First-principles data

At the TASK level, Si-site P complexed with H in the vicinity of the Si(001)–SiO2 interface (d_int = 2.7 Å (in Si, from interface #1)) (remark: one site in one model; shallow levels aren't counted; includes a wider rearrangement of the stack) shows a charge state stable for all Fermi levels in the Si band gap of 0.00 e.
At the TASK on r2SCAN geometries level, ZnO:Bi (P6₃mc) with [Bi] = 5.9×10²⁰ cm⁻³ (1.39% of Zn sites) (non-SOC calculation, ordered array of neutral impurities, host at its undoped r2SCAN lattice constants) (remark: not checked against measurements) shows a VBM energy of the doped crystal relative to the pristine VBM, after alignment at the host cores of -0.005 eV, an unfolded weight at the valence band edge E_v of 96 %, a Bi character of the VBM of 0.0 %, an energy shift of the bottom of the conduction band on doping, with the cores of the host atoms lined up of 0.120 eV, an unfolded spectral weight of the conduction band minimum of 90 % and a Bi share of the CB edge of 2.2 %.
At the HSE06 level, nitrogen on the oxygen site near the Al2O3/GaN(0001) interface (4.6 Å inside the a-Al2O3 layer, measured from interface 2 with the N-face (000-1) of GaN, site bonded to 3 Al atoms) (remark: one site in one model) shows a total spin moment in charge state -1 of 0.00 μB, a N–Al bond length, the shortest bond of the N atom, in charge state -1 of 1.830 Å and an intrinsic atomic orbital charge, N atom, q = -1 of -1.12 e.
According to HSE06 at r2SCAN's lattice, As on C's site next to interstitial C in C (Fd-3m) (charge -1, Cs symmetry) (remark: the defect has a further local mode, which wasn't calculated) has an average distance between the defect C atom and 3 neighboring C atoms of 1.362 Å.
At the r2SCAN level, an added Ga atom in CoSi2 (Fm-3m) (having taken the site of one Co, which it pushed off) (remark: probably only metastable against splitting into two defects) shows a displacement of the Ga atom from the nearest ideal Co lattice site of 0.03 Å.
At the RPBE on rescaled r2SCAN geometries level, a P interstitial defect (P_i) in CW (P-6m2) (a further low-energy defect structure, 3 C adjacent to the P atom, which lies 1.68 Å from the closest ideal C site) (remark: not checked against measurements; the small cell strains the interstitial, raising its energy) shows an energy relative to the most stable r2SCAN site (P with 6 W and 9 C neighbors, host C displaced off the lattice sites) excluding zero-point energy of 0.46 eV.
At the HSE06 on r2SCAN geometries level, a Ga atom (bonded to 4 O; 3.88 Å from the defect) at an O vacancy holding one H (charge -1; as H on metal; the missing O was bonded to 1 In and 2 Ga; nearest metals In at 1.7 Å, Ga at 1.9 Å, Ga at 1.9 Å, Ga at 3.2 Å and Ga at 3.6 Å) in amorphous mixed oxide of indium, gallium and zinc in the atomic proportions 1:4:1 (remark: such values missed their lab check; a learned potential made the glass; metals trap two of the electrons, and in HSE06 such forms are almost never as stable as charge +1) shows a ⁷¹Ga quadrupole coupling constant (C_Q) of -22.9 MHz.
At the r2SCAN with HSE06 band edges level, a Nb substitutional on Al (Nb_Al) in rhombohedral AlLaO3 (R-3c) (μ_i = μ_i(pure element) for every species) (remark: not checked against measurements) shows a formation energy with the Fermi level at midgap of 0.94 eV and a stable charge state q at midgap E_F of 2 e.
At the optB88-vdW on rev-vdW-DF2 geometries level, an ordered monolayer of the alcohol C12H26O (R-OH → RO* + H*, R = dodecyl, H* on a surface anion) on uncoated rutile-phase TiO2(110) (surface density 2.61 molecules per nm², 1 in each cell) (remark: not checked against measurements; sensitive to the slab's thickness) shows a monolayer formation energy per molecule from the uncoated substrate and the vapor (negative values favorable) of -2.51 eV.
According to HSE06, the Al–P complex (Al_Si–P_Si) in hafnon (HfO4Si) (charge -1, spin 1/2, about C1 symmetry, nucleus: O with 1 P at 1.69 Å and 2 Hf at 2.11 to 2.17 Å, 1.69 Å from the atom with the most spin) (remark: this charge is never the stable one) has an isotropic ¹⁷O HFCC of -152 MHz, a ¹⁷O anisotropic hfi parameter (A∥ − a)/2 of -27.4 MHz, a ¹⁷O quadrupolar coupling constant C_Q of -4.14 MHz, a η_EFG of 0.55, a net spin within the atom's Voronoi cell of 0.172 electrons and a l = 0 projected spin population in the atom's PAW sphere of 0.017 electrons.
According to HSE06, a B substitutional on La (B_La) in A-type La2O3 (μ_i = μ_i(pure element) for every species) (remark: a hybrid suits this metal reservoir poorly; not checked against measurements) has a formation energy with the Fermi level at midgap of 3.66 eV, a stable charge state q at midgap E_F of 0.00 e, a defect formation energy at the valence band maximum (q = +3) of 0.30 eV, a defect formation energy at the valence band maximum (q = +2) of 1.11 eV, a defect formation energy at the valence band maximum (q = 0) of 3.66 eV and a defect formation energy at the valence band maximum (q = -1) of 8.38 eV.
According to ωB97M-V//ωB97X-D3(BJ), the gas-phase ion-pair formation e⁻ + Ti(tBu)(OMe)3 → Ti(tBu)(OMe)2⁺ + OCH3⁻ + e⁻ (remark: not checked against measurements) has a reaction threshold energy from thermochemistry at 0 K of 8.92 eV.